First-principles data

At the RPBE level, grain boundary diffusion of O along the Σ7 (321)[-111] symmetric tilt boundary in fcc Ir (remark: the same calculation in r2SCAN missed its lab check) shows an energy of substitutional O relative to the lowest-energy O configuration there of 0.00 eV and an excess energy of O on an interstitial site over the most favorable O configuration there of 0.29 eV.